First-principles data

- CuAg3Ga2Al2Te8 (#5): HSE06 hybrid DFT density ρ 5.565 g/cc, average nearest-neighbor distance 2.653 angstrom, unit-cell parameter a 8.620 angstrom, lattice constant b 12.86 angstrom, lattice parameter c 8.622 angstrom, conventional-cell β 90.00 degrees